Simulation summary

Q: What does r2SCAN give for Sc₂TaB₆ [No. 191]?
A: The R(450 nm) is 48 %, the R(550 nm) is 47 %, the R(633 nm) is 46 % and the R(650 nm) is 45 %.

Task: estimate the r2SCAN result for Ti2WRh9 [P4/mmm].
Answer: R(450 nm) 72 %, R(550 nm) 65 %, R(633 nm) 65 % and R(650 nm) 65 %

Task: estimate the r2SCAN result for Mg₂In [No. 189].
Answer: R(450 nm) 83 %, R(550 nm) 81 %, R(633 nm) 80 % and R(650 nm) 79 %

Q: What does r2SCAN+rVV10 give for Ca4LaY3Se8 [R-3m]?
A: The R(450 nm) is 10 %, the R(550 nm) is 7 %, the R(633 nm) is 16 % and the R(650 nm) is 20 %.

Task: estimate the r2SCAN result for ScPtSi3 [P2/m].
Answer: R(450 nm) 49 %, R(550 nm) 48 %, R(633 nm) 49 % and R(650 nm) 49 %

Q: What does r2SCAN give for Ba2TiIrO6 [Fm-3m]?
A: The R(450 nm) is 34 %, the R(550 nm) is 33 %, the R(633 nm) is 24 % and the R(650 nm) is 23 %.

Task: estimate the r2SCAN result for La₃Ni₇Ga₄ [No. 12].
Answer: R(450 nm) 53 %, R(550 nm) 56 %, R(633 nm) 57 % and R(650 nm) 58 %

Q: What does r2SCAN give for NbPd₆Te [No. 123]?
A: The R(450 nm) is 56 %, the R(550 nm) is 60 %, the R(633 nm) is 58 % and the R(650 nm) is 58 %.